First-principles data

When the reaction HfCp2Cl2 → C10H9Cl2Hf* + H* (by C-H scission; HfCp2Cl2 = dichlorobis(cyclopentadienyl)hafnium) at a full inhibitor layer of bis(dimethylamino)dimethylsilane (bound by SiMe2(NMe2)2 → SiC6H17N2* + ½ H2; 1.9 per nm²) on bare Ru(0001) (1.57 nm² cell) is calculated with optB88-vdW//r2SCAN+rVV10 (remark: not checked against measurements; the inhibitors move aside, over an unknown barrier), the ΔE_rxn (separated reactants → adsorbed products) is 0.15 eV.
We ran RPBE//rev-vdW-DF2 on the CH2CCH + O → CH2CC + OH reaction with all species adsorbed on Mo(111) (remark: not checked against measurements) and found that its ΔrE for separately adsorbed species is 0.02 eV.